DFT results

## diamond cubic Si, chromium interstitial, charge +1, spin 5/2, about Td symmetry, nucleus: Si with 4 Si at 2.33 to 2.35 Å, 4.8 Å from the atom with the most spin, mean of 4 alike
HSE06 results
remark: the isotropic part lacks core polarization
²⁹Si HFC A$_{xx}$ (principal value of smallest magnitude): -3.16 MHz
intermediate-magnitude principal value of the ²⁹Si hyperfine tensor: -3.16 MHz
²⁹Si HF tensor principal value A$_{ii}$ (largest in magnitude): -3.80 MHz